Computed values

- interstitial O near the interface of amorphous Al2O3 on amorphous SiO2, 0.5 Å into the amorphous Al2O3 from interface 2, bonded to 1 O + 1 Si at charge +1, bonded to 1 Al + 1 Si at charge -2: r²SCAN (remark: one site in one model; the defect moves or rebonds away from this site; the same calculation in HSE06 missed its lab check) -1/-2 trap level above the valence band edge of amorphous Al<sub>2</sub>O<sub>3</sub> 1.41 eV